Crystal	Symmetry	System	Method	Remark	Result
(2×1)-reconstructed bare diamond(100) surface with unbuckled dimers	-	surface C atom (bonded to 3 C, and to S of the adsorbate; 0.1 Å above the adsorbate-free surface's top heavy atom) beside reacted EtSH (split into C2H5S (on C) and H (on C)), coverage 0.99 per nm²	HSE06 ΔSCF on r2SCAN+rVV10 geometries	its lab check passed, but had no case like this; other products may be lower	C 1s core ionization energy (relative to the vacuum level of the surface with no adsorbate, calibrated using one experimental peak) 291.13 eV; C 1s BE shift from the substrate signal 0.13 eV
a-GeO₂	-	reaction Ge-O + HCl → Ge-Cl + H-O of one molecule with one Ge-O bond, mean over 3 typical bonds	r2SCAN on r2SCAN+rVV10 geometries	the same calculation in r2SCAN+rVV10 missed its lab check on reaction energies; a learned potential made the glass; at some sites the attacked bond doesn't fully break	E(product) − E(empty glass) − E(free molecule) 0.67 eV
WSi₂	I4/mmm, #139	migration of the nitrogen interstitial, in the fastest direction, within the (001) plane	RPBE + harmonic transition-state theory on rescaled r2SCAN geometries and vibrations	not checked against measurements	log10 of the diffusion coefficient in m²/s at 100 °C -18.1; log10 of the diffusion coefficient in m²/s at 400 °C -13.0; log10 of the diffusion coefficient in m²/s at 800 °C -10.7; Arrhenius activation energy E_a of diffusion at 400 °C 0.83 eV; common logarithm of the diffusion frequency factor D₀ in m²/s at 400 °C -6.8
CCCC(C)O* → CCCCC* + O* step on a θ-CuAl₂(101) slab with mixed Al/Cu termination	-	-	RPBE//rev-vdW-DF2	not checked against measurements; the surface itself rearranges	reaction energy with each species adsorbed separately -0.91 eV